Simulation summary

| Crystal | Space group | Method | Remark | E_form [eV atom⁻¹] |
|---|---|---|---|---|
| AgPtLu2 | P4/mmm | HSE06 | doubtful: it includes the strain energy of another functional's geometry | -0.87 |
| GaAgMgSe3 | Cm | rMS-RPBEl | doubtful: it includes the strain energy of another functional's geometry | -0.64 |
| Be2Ge2P3Bi | C2 | mBEEF | - | -0.12 |
| Y4TeSe3At4 | Cm | rev-vdW-DF2 | - | -1.58 |